Calculated properties

1. monoclinic K$_2$SnSe$_2$ [P2$_1$/c]: r2SCAN+rVV10 formation energy -1.04 eV/atom
2. triclinic Cu$_{16}$MnMo$_7$O$_{32}$ [P1]: r²SCAN formation energy -1.34 eV/atom